| Formula | Symmetry | Case | Functional | Calculated Kane energy of the transition across the least direct gap [eV] |
|---|---|---|---|---|
| MgCdI4 | Cm | gap: HSE06, wavelength: 589, thickness: 500 | r²SCAN+rVV10 | 0.27 |